Calculated properties

Within r²SCANh, BaSr₃Te₂Se₂ in R3̄m, No. 166 is found to have a magnetization M of 0.00 Bohr magnetons per atom. A neutral N vacancy in Li5CoN3 in C2221 was studied in DFT-r2SCAN, where its change in net spin moment caused by a single vacancy equals 0.35 Bohr magnetons. Within DFT-r2SCAN, Ni2PdGe2 in I4/mmm is found to have a magnetization M of 0.00 Bohr magnetons per atom. the Pd₃S₈(101̄1) surface in R3̄, No. 148 was studied in DFT-r2SCAN, where its surface energy γ equals 0.31 J/m^2. the CaYAlHfO₆(1̄12) surface in P1̄, No. 2 was studied in DFT-r2SCAN, where its E_vac − E_VBM equals 6.08 eV. Within r²SCANh, Pb15PtZr4Ti12O48 in Cm is found to have an average volume per atom of 13.4 Å^3/atom. As measured, KMgF3 (Pm-3m) has a shear modulus of 47 GPa (cubic perovskite). Within DFT-r2SCAN, perovskite potassium magnesium fluoride in Pm3̄m, No. 221 is found to have a shear modulus of 51 GPa and a tensile modulus of 127 GPa. Within band alignment (HSE06, as a correction to r²SCAN), the Bi₆CdO₄(PO₄)₄(001) surface in P1̄, No. 2 (against: InP) (remark: about 0.4 eV more on a face of like energy) is found to have a lowest carrier injection barrier from InP calculated with the HSE06 hybrid functional of 1.00 eV. Within DFT-HSE06, KCuIr2S4 in P-3m1 is found to have a theoretical band gap E_g of 2.20 eV. V₂Pt₂C in P3̄m1, No. 164 (no spin) was studied in DFT-r2SCAN, where its formation enthalpy equals -0.57 eV atom⁻¹. Within DFT-r2SCAN, the Ir₆ZnAl₅(010) surface in Cmmm, No. 65 is found to have a r²SCAN adsorption energy E_ads of molecularly adsorbed H₂O of -0.52 eV. Within DFT-r2SCAN, TlScSiSeS3 in P212121 is found to have a formation enthalpy of -1.19 eV atom⁻¹. Pa₃C₂As in P6₃/mmc, No. 194 was studied in DFT-r2SCAN, where its shear modulus equals 68 GPa and its tensile modulus equals 179 GPa. Within r²SCAN+U ΔSCF, scaled to measurement, Sr3P4O13 in P-1 is found to have an estimated E_abs (Ce³⁺, lowest 4f→5d) of 4.09 eV. Within the study of doping limits (r²SCAN+rVV10, against HSE06's band edges), LiGaSiTeSe₃ in P1, No. 1 is found to have a p-type doping limit above the VBM of 0.94 eV, a CBM energy minus n-type Fermi-level pinning energy of 1.26 eV and a minimum of the electron and hole doping limits of 0.94 eV. rock-salt BaS in Fm-3m was studied in DFT-r2SCAN, where its shear modulus equals 26 GPa and its tensile modulus equals 65 GPa. Within DFT-r2SCAN, a (011̄2)-oriented surface of Y₂Mo₃O₁₂ (yttrium molybdate) in R3̄c, No. 167 is found to have an E_vac − E_VBM of 8.30 eV. Within r²SCAN+rVV10, Cu₂Ta₃HS₆ in P6₃/mcm, No. 193 is found to have a calculated density of 7.82 g/cm^3, an energy relative to competing phases of 97 meV atom⁻¹ and an energy of cohesion of 5.39 eV atom⁻¹. Within r²SCAN+rVV10, Hg₃Se₂S in Cc, No. 9 is found to have a shear modulus of 13 GPa and a tensile modulus of 35 GPa. Sr₄GeTe₂ in Pbam, No. 55 was studied in DFT-HSE06, where its theoretical band gap E_g equals 1.06 eV. Sr₃BN₃ in P4/mmm, No. 123 was studied in DFT-HSE06, where its theoretical band gap E_g equals 1.34 eV. Sc₃Hf₁₁C₁₃ in R3m, No. 160 was studied in DFT-r2SCAN, where its calculated density equals 10.57 g/cm^3, its energy relative to competing phases equals 14 meV atom⁻¹, its energy of cohesion equals 7.69 eV atom⁻¹ and its total DOS at the Fermi energy equals 0.17 per eV per atom. AgAuSc₂O₄ in R3̄m, No. 166 was studied in DFT-r2SCAN, where its formation enthalpy equals -2.46 eV atom⁻¹. La₂CoHfO₆ in P2₁/c, No. 14 was studied in r²SCAN+U, with HSE06's ε∞, where its low-frequency dielectric constant equals 25.4. HgMnTe₃O₁₂ in P2, No. 3 was studied in DFT-r2SCAN, where its average volume per atom equals 13.6 Å^3/atom. Within DFT-r2SCAN, CaZnSiO₄ in Pnma, No. 62 is found to have a calculated density of 3.82 g/cm^3, an energy relative to competing phases of 25 meV atom⁻¹ and an energy of cohesion of 5.58 eV atom⁻¹. Within DFT-r2SCAN, Pd₅Be₄P in Amm2, No. 38 is found to have a formation enthalpy of -0.48 eV atom⁻¹. the Hf₇B₁₀N₂(0001) surface in P6̄m2, No. 187 was studied in DFT-r2SCAN, where its surface energy γ equals 3.07 J/m^2. the MoTe(101̄0) surface in P6₃/m, No. 176 was studied in DFT-r2SCAN, where its surface energy γ equals 0.04 J/m^2. Within r²SCAN+U+rVV10, CuVMoO₆ in C2/m, No. 12 is found to have a formation enthalpy of -1.83 eV atom⁻¹. Cs₂PdTe₂ in Immm, No. 71 was studied in DD-RSH-CAM with spin-orbit coupling, where its theoretical excess of the smallest direct bandgap over the fundamental bandgap at the DD-RSH-CAM level equals 0.76 eV. the CaZnF₄(001) surface in I4₁/a, No. 88 was studied in DFT-r2SCAN, where its E_vac − E_VBM equals 8.61 eV.